GGA-PBEsol run on molybdenum (Im-3m, cubic), randomly distributed substitutional Ta on Mo sites, 12.0 per 100 lattice sites finished: typical distance from Ta to the nearest Ta = 2.95 Å, typical distance from Ta to the nearest Mo = 2.71 Å, typical distance from Mo to the nearest Mo = 2.69 Å